1. C_O-H complex near the a-HfO2/a-InGa3Zn2O8 interface, 6.8 Å into the a-InGa3Zn2O8 from interface 2: HSE06 (remark: one site in one model) net spin magnetic moment in charge state +4 1 μ_B, Hirshfeld spin on the main spin-bearing atom, C, q = +4 0.34 μ_B
2. carbon interstitial (C_i) in the vicinity of the SiO2–4H-SiC(1-100) interface, a-SiO2, distance to interface 2 = 5.1 Å, q = +2: bonds to 1 O + 1 Si, q = -2: bonds to 1 O + 2 Si: HSE06 (remark: one site in one model; the defect moves or rebonds away from this site) net spin magnetic moment in charge state +2 0.00 μ_B, shortest bond length of the C atom, to O, charge state +2 1.108 Å, intrinsic atomic orbital (IAO) partial charge of C in charge state +2 0.36 e
3. missing O atom with 2 H atoms added, near the boundary of amorphous HfO2 on amorphous SiO2, 1.2 Å into the a-HfO2 from interface 1: HSE06 (remark: one site in one model; the passivant doesn't stay bonded at the defect) net spin magnetic moment in charge state +3 1 μ_B, Hirshfeld spin on the main spin-bearing atom, Hf, q = +3 0.41 μ_B
4. substitutional Co on the Hf site in freestanding 1T-HfSe2 monolayer: HSE06 (remark: such sites, shapes and spins missed their lab check) μ_spin, net, at charge -2 3 μ_B, nearest-neighbor Co–Se distance in charge state -2 2.68 Å, net atomic charge of Co from Bader analysis, charge state -2 0.95 e